| formula | case | functional | remark | log10 of the desorption rate constant of the gaseous product in s⁻¹ at 250 °C |
|---|---|---|---|---|
| methylated amorphous SiO2 with 2.8 Si-CH3/nm² and 1.4 OH/nm² (model of SiOCH) | reaction O-H* + Ge2H6 → O-GeH2(GeH3)* + H2, 1.45 nm² supercell, gas pressure 10 Pa | transition-state theory on HSE06-D3(BJ)//r2SCAN+rVV10 | not checked against measurements; one patch of a glass that a learned potential made; the slab may have a lower form | 12.9 |